Calculated properties

Calculations on ZrP2 (zirconium diphosphide) (space group Pnma) with rev-vdW-DF2 yield a nearest-neighbor P-P distance of 2.377 Å and a shortest P-Zr interatomic distance of 2.708 Å.

Calculations on RhP3 (rhodium triphosphide) (space group Im-3) with rev-vdW-DF2 yield a nearest-neighbor P-P distance of 2.256 Å and a shortest P-Rh interatomic distance of 2.354 Å.